Q: What does evGW@r2SCAN give for cubic TiAuGa (No. 216) (keeping the HfAuGa lattice)?
A: The calculated band-gap energy is 0.7 eV.

Task: estimate the r²SCAN result for monoclinic Ca$_{4}$MgZnP$_{2}$As$_{2}$ (No. 8).
Answer: effective mass of electrons 0.36 m₀